Calculated properties

| Crystal | Space group | Case | Method | Remark | Result |
|---|---|---|---|---|---|
| Rh12CoNi3 | P4/mmm | Ir substituting for Rh (site 1 of 5), 8.33% Ir | r2SCAN | doubtful | total magnetization of the cell 10.34 Bohr magnetons |
| Ta₂RuSi₂ (tantalum ruthenium silicide) | C2/m | - | r2SCAN+rVV10 | - | average DOS within approximately ±0.2 eV of the Fermi level 0.395 states/eV per atom |
| Y3NiAl3 | P-1 | neutral Ni interstitial, 28-atom cell, from the pure elements | r2SCAN+rVV10 | - | ΔEf 0.08 eV |
| ZrHfSeTe₃ | Cm | atomically thin sheet, 2 layers | r2SCAN+D3(BJ) | - | cleavage energy Ecl 0.36 J m⁻² |
| Ca₃PdGa₃Ge₂ (calcium palladium gallium germanide) | P6̄2m | - | r2SCAN+SOC | - | volume 20.3 Å³ per atom |
| Sn3S5Se | Cm | - | rev-vdW-DF2 | doubtful | electron effective mass 0.37 m_e |
| HfNb₆AlC₄ (hafnium niobium aluminum carbide) | P6̄m2 | neutral Nb vacancy defect (site 3 of 3), 48-atom cell, from the pure elements | r2SCAN | - | ΔEf 5.28 eV |
| intermetallic BaSrAg₂Zn₂ | P3̄m1 | neutral Sr vacancy defect, 24-atom cell | HSE06 | - | average DOS within approximately ±0.4 eV of the Fermi level 0.555 states/eV per atom |
| intermetallic Ca₂Ag₄Al₅ | Fmmm | Al-site Zn (site 3 of 3), 1 in 15 | SG4 | doubtful: it includes the strain energy of another functional's geometry | substitution energy E_sub -0.01 eV |
| intermetallic ZrNiCuAl | F4̄3m | - | r2SCAN | - | enthalpy of formation -0.52 eV per atom |
| La3Ru | Pnma | Co substituting for Ru, 1 in 8 | r2SCAN | - | substitution energy E_sub 0.89 eV |
| NbNi₄P₂ (niobium nickel phosphide) | P4₂/mnm | (001) surface, 8.8 Å film | LDA | - | WF 5.00 eV |
| SrAu6Si | R-3m | (10-10) surface, 3.9 Å film | HSE06 | - | computed bandgap 0.00 eV |
| PbGeTeO₆ | P312 | - | LDA | - | directionally averaged hole effective mass (harmonic mean) 0.649 m_e |
| TaFeAs | Pnma | - | LDA | - | average DOS within approximately ±0.4 eV of the Fermi level 0.567 states/eV per atom |
| intermetallic MgIr₂In (110) surface | Fm3̄m | 4.5 Å film | HISS | - | WF 3.72 eV |
| MgHN (110) surface | Ama2 | 5.3 Å film | PBEsol | - | EA 2.72 eV |
| CdHg₂Zn₃Se₆ (cadmium mercury zinc selenide) | Pmm2 | neutral Se vacancy defect (site 4 of 6), 24-atom cell, from the pure elements | PET-OMat-S (machine-learned potential) | - | ΔEf 2.56 eV |
| intermetallic Ti₂NbZn₃ | P4/mmm | - | HSE12 | - | average DOS within approximately ±0.4 eV of the Fermi level 0.485 states/eV per atom |
| intermetallic FePt₄Ni₃ (100) surface | I4/mmm | 9.5 Å film | r2SCAN | - | nearest-neighbor distance averaged over all atoms 2.582 Å; film thickness measured between the outermost atomic centers 7.684 Å; min. internuclear distance 2.543 Å |
| Sc₂In₃Ga₃N₈ (scandium indium gallium nitride) | P3m1 | - | HSE06 | - | computed maximum gap around the Fermi energy 1.618 eV; computed gap between the highest occupied and lowest unoccupied levels 1.618 eV |
| orthorhombic BeSiN2 | Pna21 | (100) surface, 12.4 Å film | MACE-MPA-0 (machine-learned potential) | - | γ_surf 2.48 J m⁻² |
| intermetallic Hf₄NbZn₅ (101) surface | P4/mmm | 13.0 Å film | PBEsol | - | WF 4.03 eV |
| W₃TaSe₅Te₃ | P3m1 | neutral native Se interstitial, 48-atom cell | r2SCAN+rVV10 | - | displacement d_max of the most displaced host atom 0.524 Å |
| Bi₂Sb₂S₃Se₃ | - | neutral Se vacancy defect (next to 3 Bi and 2 Sb) in a sheet, 30-atom cell | HISS | - | computed maximum gap around the Fermi energy 1.292 eV; computed gap between the highest occupied and lowest unoccupied levels 1.292 eV |
| intermetallic ScRh₄Ga₃ | R3̄m | neutral Sc-on-Rh antisite (14-fold site), 32-atom cell, from the pure elements | r2SCAN | - | ΔEf 0.96 eV |
| Nb2Mo2O11 | R-3m | sheet, 1 layer | PBEsol | doubtful: it includes the strain energy of another functional's geometry | enthalpy of formation -2.22 eV per atom |
| LiAgSO4 | I-4 | (100) surface, 10.1 Å film | MS0 | - | EA 3.59 eV |
| W4Mo5 | I4/mmm | V substituting for W, 12.5% V | r2SCAN | - | lattice parameter along the a axis 9.439 Å; c-axis length 3.152 Å; mean dopant-site bond length (CN = 8) 2.715 Å; relative change in mean atomic volume -0.983 % |
| Cu₂GeSeTe₂ | Cm | Cu-site Pb, 1 in 12 | PBEsol | - | average DOS within approximately ±0.4 eV of the Fermi level 0.345 states/eV per atom |
| intermetallic Pd₉Sn₂Bi | P4/mmm | Sn-site Zn, 1 in 4 | AM05 | doubtful: it includes the strain energy of another functional's geometry | substitution energy E_sub 0.69 eV |
| BaGa2Ge2 | I4/mmm | (100) surface, 17.8 Å film | r2SCAN | - | γ_surf 0.51 J m⁻² |